DFT (PBE) run on (110)-oriented CdAgSb surface in F-43m, cubic, 6.9 Å thick film finished: DOS near E_F (about ±0.2 eV) = 0.401 states/eV per atom
DFT (r2SCAN) run on (11-20)-oriented InBNSb surface in R3m, rhombohedral, 5.4 Å thick film finished: DOS near E_F (about ±0.2 eV) = 0.289 states/eV per atom
DFT (PBEsol) run on Ni2PAs in C2/m, (010) surface, 5.2 Å film finished: DOS near E_F (about ±0.2 eV) = 0.689 states/eV per atom
DFT (PBEsol) run on (11-20)-oriented Zr2CN surface in R-3m, rhombohedral, 9.8 Å thick film finished: DOS near E_F (about ±0.2 eV) = 0.397 states/eV per atom
DFT (PBE) run on (11-20)-oriented Sn2InPd surface in P-3m1, trigonal, 6.7 Å thick film finished: DOS near E_F (about ±0.2 eV) = 0.525 states/eV per atom
DFT (LDA) run on In in Im-3m, (001) surface, 11.2 Å film (remark: doubtful) finished: DOS near E_F (about ±0.2 eV) = 0.511 states/eV per atom
DFT (PBE) run on PtNi2 in Immm, (001) surface, 15.5 Å film finished: DOS near E_F (about ±0.2 eV) = 1.570 states/eV per atom, electron spin polarization in an energy window around E_F = -66.28 %, largest atomic spin magnetic moment = 0.806 Bohr magnetons
DFT (r2SCAN) run on (010)-oriented Nb5TaP6 surface in Imm2, orthorhombic, 10.0 Å thick film finished: DOS near E_F (about ±0.2 eV) = 0.475 states/eV per atom